Formula  Symmetry  System  measured  Method  Remark  γ_surf [J/m2]
(1 1 1)-oriented SrBi₃ surface  #221  5.8 Å thick film  -  vdW-DF-cx  -  0.63
(1 1 0)-oriented ordered CoGa₀.₅Al₀.₅ surface  #123  8.0 Å thick film  -  LDA  doubtful: it includes the strain energy of another functional's geometry  2.35
(0 0 1)-oriented α-elemental iron surface  -  8.5 Å thick film  Fe (Im-3m): mean surface energy = 2 J/m²  r²SCAN  doubtful: it includes the strain energy of another functional's geometry  2.34
(1 0 0)-oriented In₂AlSb₂As surface  #44  6.6 Å thick film  -  GGA-PBEsol  -  0.53
(11-20)-oriented caesium nickel chloride surface  #194  10.6 Å thick film  -  MACE-MPA-0+D3(BJ) (machine-learned potential)  -  0.34
(11-20)-oriented ordered Ge₀.₅Si₀.₅C surface  #160  9.5 Å thick film  -  PET-MAD-S 1.6 (machine-learned potential)  -  2.05
(1 1 0)-oriented CoAuSb₄ surface  #10  12.7 Å thick film  -  SevenNet-0 (machine-learned potential)  -  0.43
Nb2CN  Pmmn  (010) surface, 6.6 Å film  -  PET-OMAD-S (machine-learned potential)  -  1.34
Sc2AlN3  I4/mmm  (001) surface, 6.5 Å film  -  GGA-PBEsol  -  1.07
(11-20)-oriented ScZn₂Te₃H surface  #187  3.9 Å thick film  -  AM05  doubtful: it includes the strain energy of another functional's geometry  0.17
(1 1 0)-oriented LaGaSb₂ surface  #20  4.3 Å thick film  -  GGA-PBEsol  -  0.88
(10-10)-oriented dhcp aluminium surface  -  12.4 Å thick film  Al (fcc, Fm-3m): mean surface energy = 1.14 J/m²  PET-OMAD-S (machine-learned potential)  -  0.96